Calculated properties

Task: estimate the r²SCAN+rVV10 result for Cs3Zr2Cl9 (P63/mmc).
Answer: D_calc 3.61 g/cc, formation energy with respect to competing phases 10 meV/atom and atomization energy per atom 4.18 eV/atom

Q: What does HSE06 give for Cs2K2Au2O (I4/mmm)?
A: The calculated smallest valence-to-conduction band separation at the same k-point is 1.85 eV.

Q: What does r²SCANh give for trigonal Li2MgS2 (P3m1)?
A: The magnetic moment is 0.00 Bohr magnetons per atom.

Q: What does r2SCAN give for β-tricarbon tetranitride?
A: The D_calc is 3.56 g/cc and the atomization energy per atom is 5.48 eV/atom.
As measured, C3N4 (cubic (c-C3N4), primitive) has a density of 2.62 g/cm³ (X-ray density, recovered to ambient, X-ray diffraction).

Q: What does r²SCANh give for rhombohedral NaLa3ZnO6 (R-3c)?
A: The average volume per atom is 13.8 Å3/atom.

Q: What does r2SCAN give for orthorhombic CoNiAl6 (Pmc2_1)?
A: The average volume per atom is 14.2 Å3/atom.

Task: estimate the HSEsol result for hexagonal CaIn2P2 (P6_3/mmc).
Answer: E_form -0.71 eV/atom

Q: What does r2SCAN give for tetragonal UMn2Si2 (I4/mmm)?
A: The D_calc is 8.06 g/cc, the formation energy with respect to competing phases is -80 meV/atom, the atomization energy per atom is 4.73 eV/atom and the N(EF) is 0.46 per eV per atom.